{"compound": "LaAlO3", "space_group": "Imma", "method": "r2SCAN+D4", "electron effective mass [m_e]": 0.61}
{"compound": "MnSi", "space_group": "P63/mmc", "system": "started as wurtzite", "expt.": "MnSi (P213): formation enthalpy -14.48 kcal/mol, or -0.314 eV/atom (298 K)", "method": "SevenNet-l3i5 (machine-learned potential)", "formation energy [eV atom⁻¹]": 0.20}
{"compound": "Ti4S3Se3Te2", "space_group": "Pm", "method": "DFT (LDA)", "remark": "doubtful", "DOS within ~0.4 eV of EF [states/eV per atom]": 0.638}
{"compound": "Si3GeSn2", "space_group": "Imm2", "method": "MACE-MPA-0 (machine-learned potential)", "formation energy [eV atom⁻¹]": 0.11}
{"compound": "VSnS2Se2", "space_group": "P3m1", "system": "ε_biax = -0.8% in the (0001) plane", "method": "r2SCAN+D3(BJ)", "strain component in the direction normal to (0001) [%]": 0.558}
{"compound": "InGaAl2N4 (indium gallium aluminum nitride)", "space_group": "Pmm2", "method": "DFT (PBEsol)", "D_calc [g/cm3]": 5.179, "mean nearest-neighbour (NN) spacing [Å]": 1.938, "lattice parameter along the a axis [Å]": 3.215, "lattice parameter b [Å]": 6.469, "unit cell dimension c [Å]": 4.541, "⟨dNN⟩ (N site, 4-fold coordination) [Å]": 1.976}
{"compound": "MnNi2Zn", "space_group": "Pmmm", "method": "DFT (PBE)", "DOS within ~0.2 eV of EF [states/eV per atom]": 0.441, "⟨vF⟩ [10⁵ m/s]": 4.521, "spin polarization around the Fermi energy [%]": 3.13, "largest on-site spin moment [μB]": 3.421}
{"compound": "intermetallic Y2InGa5", "space_group": "I4/mmm", "method": "DFT (PBE)", "remark": "doubtful", "DOS within ~0.2 eV of EF [states/eV per atom]": 0.381}
{"compound": "Ca2Pd2Ge (calcium palladium germanide)", "space_group": "Fdd2", "system": "ε_biax = +1% in the (100) plane", "method": "CHGNet 0.3.0 (machine-learned potential)", "elastic strain energy [meV per atom]": 0.611, "⟨σ∥⟩ (tension positive) [GPa]": 0.434}
{"compound": "alpha-PbO2-type titania", "system": "ε_biax = -0.75% in the (100) plane", "expt.": "unstrained TiO2 (anatase, I41/amd): electron mass 1 m_e (approximate)", "method": "DFT (PBE)", "remark": "doubtful", "electron effective mass [m_e]": 2.08}
{"compound": "Ga3AlP4 (gallium aluminum phosphide)", "space_group": "Pmm2", "system": "under uniaxial strain of -2% in the [001] direction", "method": "DFT (PBE)", "volume per atom [A^3/atom]": 20.7}
{"compound": "ZB gallium(III) arsenide", "system": "ε_biax = +3% in the (001) plane", "method": "DFT (r2SCAN)", "elastic strain energy [meV per atom]": 14.84, "⟨σ∥⟩ (tension positive) [GPa]": 3.352}
{"compound": "GaAlO3 (gallium aluminum oxide)", "space_group": "R32", "system": "ε_biax = -2.4% in the (10-10) plane", "method": "PBE+SOC", "elastic strain energy [meV per atom]": 14.03, "⟨σ∥⟩ (tension positive) [GPa]": -10.22}
{"compound": "Ge4SSe2Te", "space_group": "Pm", "system": "shear strain of +3.38% between the [100] and [010] directions", "method": "HSE06@PBE", "calculated smallest direct gap [eV]": 1.080}
{"compound": "Cu2O (copper(I) oxide)", "space_group": "Pn-3m", "expt.": "band gap 2.1 eV (298 K)", "method": "GW (G₀W₀@PBE)", "calculated smallest direct gap [eV]": 1.251}
{"compound": "TiPS3", "space_group": "R-3", "system": "with the lattice vectors of TiPSe3", "method": "PBE+D3(BJ)", "mean nearest-neighbour (NN) spacing [Å]": 2.213, "first-shell ⟨d⟩ at the S site [Å]": 2.130}